{"compound": "α-cristobalite SiO2(101) with a single-silanol density of 4.9 nm⁻²", "system": "band of the torsion of CH3 bonded to C (one mode per cell) at the reacting site after the step O-HfCl3* + tBuOH → O-HfCl2(OtBu)* + HCl (earlier: HfCl4 binds at O-H and loses Cl as HCl), 1.6 nm² cell", "method": "r²SCAN+rVV10", "remark": "such values missed their lab check in r2SCAN+rVV10; the product may have lower forms", "harmonic wavenumber [cm-1]": 311, "harmonic wavenumber with D in place of H [cm-1]": 223}